Simulation summary

With optB86b-vdW, we obtain for Rh₂MnSc (P4/mmm) a density of states within about 0.4 eV of the Fermi level of 0.522 states/eV per atom, a spin polarisation near the Fermi level of 42.52 % and a largest spin moment on one atom of 3.614 μB.